First-principles data

DFT (r2SCAN) run on Mg₅Au₆Zn (#71) finished: interband contribution to ε2 at 3 eV = 2.9, interband contribution to ε2 at 5 eV = 2.8
DFT (r2SCAN) run on La₄YAu₅ (#123) finished: interband contribution to ε2 at 0.5 eV = 44, interband contribution to ε2 at 0.75 eV = 32, interband contribution to ε2 at 1 eV = 28, interband contribution to ε2 at 1.25 eV = 19, interband contribution to ε2 at 1.5 eV = 13, interband contribution to ε2 at 2 eV = 16